Formula, Space group, Case, Method, "Shortest Ca–Sb bond length, q = 0 [Å]", Ca dopant offset from the lattice site at q = 0 [Å], "Shortest Ca–Sb bond length, q = -1 [Å]", Ca dopant offset from the lattice site at q = -1 [Å]
zinc-blende InSb, F-43m, Ca on In's site, r2SCAN+rVV10, 2.97, 0.84, 3.05, 2.40